formula	symmetry	functional	log moment slope with log volume	hydrostatic bulk modulus [GPa]
MnNi15Al4	#123	r²SCAN	0.89	198
CoRh5Al4	#123	r²SCAN	0.13	212
V3Mo	#225	r²SCAN	7.42	183
Y2RhGeSi	#12	r²SCAN	-1.05	104